Computed values

1. Ti2O2(PO4) (space group C2/m, No. 12): r2SCAN+U shifted to the HSE06 gap calculated excess of the optical onset over the energy gap 0.22 eV, lowest photon energy with direct absorption coefficient α_dir ≥ 10 μm⁻¹ 2.18 eV, linear absorption coefficient (direct transitions, 589 nm) 0.00 per μm, ideal PCE at 0.5 μm absorber thickness (direct transitions only) 16.8 %
2. Y2ScSe4 (space group Imma): r2SCAN+rVV10 main component Vzz of the EFG tensor at Sc -1.23 ×10²¹ V/m², EFG asymmetry (Sc) 0.06, absolute value of the nuclear quadrupole coupling constant of scandium 6.53 MHz, highest pure quadrupole resonance frequency of scandium 1.40 MHz